First-principles data

r2SCAN ΔSCF predicts that an Y substitutional on Zr adjacent to a Nb substitutional on Zr in monoclinic ZrO₂ (charge 0, atom: Nb with 7 O at 1.89 to 2.27 Å, part of the defect) (remark: such values missed their lab check, which had only other elements) has a core-level Nb 3d binding-energy shift (relative to Nb on Zr's site at charge +1) of -0.26 eV, an initial-state part of the Nb 3d shift (relative to Nb on Zr's site at charge +1) of -0.29 eV and a final-state (screening) part of the Nb 3d shift (relative to Nb on Zr's site at charge +1) of 0.03 eV.